{"compound": "Mg₃Hg", "space_group": "P6₃/mmc, no. 194", "method": "r²SCAN", "reflectivity for light of wavelength 450 nm [%]": 77, "reflectivity for light of wavelength 550 nm [%]": 75, "reflectivity for light of wavelength 633 nm [%]": 74, "reflectivity for light of wavelength 650 nm [%]": 73}